{"formula": "VGe3O8", "sg": "Immm", "xc": "r2SCAN", "density [g cm⁻³]": 5.798, "average nearest-neighbour interatomic distance [Å]": 1.890, "a-axis length [Å]": 5.824, "b-axis length [Å]": 6.231, "length of lattice vector c [Å]": 6.264, "average distance between Ge and its 6 nearest neighbours [Å]": 1.895}
{"formula": "In5Sn2Bi4", "sg": "P2/m", "case": "neutral In vacancy (site 3 of 3), 33-atom supercell, referenced to the pure elements", "xc": "HSE06", "remark": "doubtful: it includes the strain energy of another functional's geometry", "E_f [eV]": 0.01}
{"formula": "Pd5Au2Cu", "sg": "Pbam", "case": "neutral Pd vacancy (site 1 of 3), 32-atom simulation cell", "xc": "HISS", "average DOS within approximately ±0.4 eV of the Fermi level [states/eV per atom]": 0.513}
{"formula": "Sr2Rh5Ge4", "sg": "Fmmm", "case": "Sb atom occupying a Ge lattice site, 1 in every 12 substituted", "xc": "PBEsol", "substitution energy [eV]": 0.26}
{"formula": "Hf6GaBi2", "sg": "P-62m", "case": "neutral O at an interstitial site, 27-atom supercell, referenced to the pure elements", "xc": "MACE-MPA-0 (machine-learned potential)", "E_f [eV]": -4.61}
{"formula": "La2Pt2Ge3", "sg": "P21/m", "case": "As atom occupying a Ge lattice site (3-fold site), 1 in every 12 substituted", "xc": "SOGGA", "average DOS within approximately ±0.4 eV of the Fermi level [states/eV per atom]": 0.415}
{"formula": "CsK4CuBi2", "sg": "R-3m", "xc": "PET-OMat-S (machine-learned potential)", "Debye temperature (elastic) [K]": 105.8}
{"formula": "Ca3PbH2(110) surface", "sg": "Cmcm", "case": "film 6.9 angstroms in thickness", "xc": "HSEsol", "remark": "doubtful", "E_vac − EF [eV]": 2.73}
{"formula": "Mn5Si3-type Zr5Si3", "sg": "P63/mcm", "case": "Ir atom occupying a Zr lattice site (8-fold site), 1 in every 20 substituted", "xc": "PBEsol", "average DOS within approximately ±0.4 eV of the Fermi level [states/eV per atom]": 0.599}
{"formula": "Au3Ag2In(001) surface", "sg": "P2/m", "case": "film 19.2 angstroms in thickness", "xc": "optB88-vdW", "average DOS within approximately ±0.2 eV of the Fermi level [states/eV per atom]": 0.299}
{"formula": "Mo6PtNi", "sg": "P4/mmm", "case": "Re atom occupying a Mo lattice site (next to 8 Mo and 4 Ni), 1 in every 24 substituted", "xc": "r2SCAN", "a-axis length [Å]": 3.910, "length of lattice vector c [Å]": 7.747, "average nearest-neighbor distance at the 12-coordinate dopant site [Å]": 2.703, "lattice volume change on a per-atom basis [%]": -0.197}
{"formula": "MgCoCrS4", "sg": "Imma", "case": "P substituting for S (next to 2 Co, 1 Cr and 1 Mg), 1 in 16", "xc": "PBEsol", "total spin moment per cell [μB]": 11, "max. atomic spin moment ms [μB]": 2.678}
{"formula": "CuSn2(111) surface", "sg": "Fm-3m", "case": "film 18.5 angstroms in thickness", "xc": "LDA", "calculated band gap Eg [eV]": 0.00}
{"formula": "Sc6ZnTe2", "sg": "P-62m", "xc": "BEEF-vdW", "average DOS within approximately ±0.2 eV of the Fermi level [states/eV per atom]": 1.245}
{"formula": "La3Ru2", "sg": "R-3c", "case": "neutral Ar at an interstitial site, 30-atom host supercell, La-rich regime", "xc": "optB88-vdW", "remark": "doubtful: it includes the strain energy of another functional's geometry", "E_f [eV]": 2.35}
{"formula": "Ni8Sb", "sg": "I4/mmm", "xc": "PET-OMat-S (machine-learned potential)", "Hill shear modulus [GPa]": 63.05, "Hill-averaged Young's modulus [GPa]": 169.9, "elastic stiffness constant C11 [GPa]": 299.4, "elastic stiffness constant C12 [GPa]": 101.7, "elastic stiffness constant C13 [GPa]": 155.0, "elastic stiffness constant C33 [GPa]": 247.0}
{"formula": "YPtAu2", "sg": "I-4m2", "case": "neutral Pt vacancy, 36-atom simulation cell", "xc": "HSE06", "average DOS within approximately ±0.4 eV of the Fermi level [states/eV per atom]": 0.286}
{"formula": "Cd2TiO4", "sg": "P4322", "xc": "mBJ", "optical absorption threshold at 10 per micron [eV]": 4.126, "reflectivity at 589 nm [%]": 12.29, "refractive index at 589 nm": 2.080, "k (589 nm)": 0.000, "refractive index at 193 nm": 2.143, "k (193 nm)": 1.215}
{"formula": "HfZrNb2Sn2", "sg": "I4mm", "xc": "PBEsol", "wavenumber of the lowest-lying optical phonon at the Brillouin zone centre (negative if imaginary) [cm-1]": 76.06}
{"formula": "Sc5Zn4Al", "sg": "P4/mmm", "xc": "r2SCAN+rVV10", "average DOS within approximately ±0.2 eV of the Fermi level [states/eV per atom]": 0.696}
{"formula": "chalcopyrite ZnSnP2", "sg": "I-42d", "case": "Fe substituting for Sn, 1 in 8", "xc": "r2SCAN", "a-axis length [Å]": 5.612, "length of lattice vector c [Å]": 11.24, "average nearest-neighbor distance at the 4-coordinate dopant site [Å]": 2.328, "lattice volume change on a per-atom basis [%]": -1.980}
{"formula": "LaNiGe2", "sg": "Pnma", "xc": "r2SCAN+rVV10", "average DOS within approximately ±0.4 eV of the Fermi level [states/eV per atom]": 0.390}
{"formula": "RhSn2", "sg": "I4/mcm", "case": "Ag substituting for Rh, 1 in 8", "xc": "N12", "average DOS within approximately ±0.4 eV of the Fermi level [states/eV per atom]": 0.398}
{"formula": "K2OsBr6", "sg": "C2/m", "xc": "mBEEF", "total magnetic moment per atom [Bohr magnetons per atom]": 0.22}
{"formula": "ZrGeO4", "sg": "P4/nbm", "xc": "SCAN", "remark": "doubtful", "hole conductivity effective mass (directional harmonic mean) [m_0]": 2.127}
{"formula": "SrCaY4O8", "sg": "F-43m", "xc": "r2SCAN", "shear sound speed (polycrystalline) [km s⁻¹]": 3.161, "Debye temperature (elastic) [K]": 416.3}
{"formula": "TiCoPdGa", "sg": "I-4m2", "case": "Zn atom occupying a Ga lattice site, 1 in every 8 substituted", "xc": "r2SCAN", "a-axis length [Å]": 3.893, "length of lattice vector c [Å]": 7.071, "average nearest-neighbor distance at the 12-coordinate dopant site [Å]": 2.668, "lattice volume change on a per-atom basis [%]": -0.177}
{"formula": "AlB2-type TiB2", "sg": "P6/mmm", "case": "P substituting for B, 1 in 16", "xc": "SCAN", "remark": "doubtful: it includes the strain energy of another functional's geometry", "substitution energy [eV]": 2.68}
{"formula": "Fr2TlTaO4", "sg": "Imm2", "case": "S atom occupying an O lattice site (5-fold site), 3.12% S doping", "xc": "HSE06", "calculated width of the largest electronic gap close to EF [eV]": 4.551, "calculated highest occupied to lowest unoccupied eigenvalue gap [eV]": 4.551}
{"formula": "CoAg3Ti4", "sg": "C222", "xc": "PBEsol", "mean atomic volume [Å^3/atom]": 15.5}
{"formula": "Al3GaBP5", "sg": "Cm", "xc": "r2SCAN+D3(BJ)", "remark": "doubtful: it includes the strain energy of another functional's geometry", "E_f [eV atom⁻¹]": -0.52}
{"formula": "NbMoAl6(010) surface", "sg": "C2/m", "case": "film 3.9 angstroms in thickness", "xc": "HSE06", "E_vac − EF [eV]": 4.29}